Compound & Symmetry & Case & Theory & Remark & Result \\
\hline
Sc₂FeVO₆ & R3, No. 146 & biaxial ε_∥ = -0.8%, (0001) plane & HSE06 hybrid DFT & - & V/N 10.8 Å³ per atom \\
La₂OSeF₂ & R-3m, No. 166 & P = 16 GPa & r2SCAN meta-GGA & - & average electron effective mass 1.31 mₑ \\
PdPtB & Cm, No. 8 & - & DFT (PBEsol) & - & aggregate compressional wave velocity V_P 4.575 km s⁻¹; transverse sound velocity v_t of the polycrystalline aggregate 1.865 km s⁻¹; Debye temperature Θ_D from the average sound velocity 269.7 K \\
Ru₂Ge & P-62m, No. 189 & - & MACE-MPA-0 (machine-learned potential) & - & Hill-averaged shear modulus G_H 69.87 GPa; E_VRH 190.1 GPa; elastic stiffness constant C11 287.9 GPa; elastic stiffness constant C12 192.4 GPa; elastic stiffness constant C13 190.8 GPa; elastic stiffness constant C33 320.7 GPa \\
MgPd₅Sn & P4/mmm, No. 123 & - & PET-OMat-S (machine-learned potential) & - & bulk modulus 119 GPa \\
NiSi₂ (nickel disilicide) & Fm-3m, No. 225 & biaxial ε_∥ = -1.5%, (001) plane & rSCAN & - & electronic DOS in a window of about ±0.2 eV centered on the Fermi energy 0.269 states/eV per atom; Fermi velocity averaged over the Fermi surface 7.062 10⁵ m/s \\
YHfNO₂ & I2₁2₁2₁, No. 24 & P = 10 GPa & r2SCAN meta-GGA & - & V/N 12.4 Å³ per atom \\
PaAsSe & P4/nmm, No. 129 & - & DFT (PBEsol) & without LO-TO splitting & top zone-centre optical mode 202 cm-1 \\
Na₂AuCoO₄ & Pm, No. 6 & - & DFT (PBEsol) & - & V/N 14.0 Å³ per atom \\
C16H8F6O6S2 & P-1 & at 1 GPa & DD-r2SCANH & - & calculated band gap 4.01 eV \\
Bi₃SbSeTe₅ & R3m, No. 160 & P = 2 GPa & r2SCAN+D3(BJ) & - & V/N 31.6 Å³ per atom \\
CoCu₃ & Cmcm, No. 63 & AFM ↑↑↓↓ & PBEsol+SOC & - & electronic DOS in a window of about ±0.4 eV centered on the Fermi energy 0.930 states/eV per atom; max. atomic spin moment m_s 1.279 Bohr magnetons; largest single-atom μ_orb (magnitude) 0.098 Bohr magnetons; energy referenced to the solution from a parallel initial spin alignment 117.1 meV per Co atom \\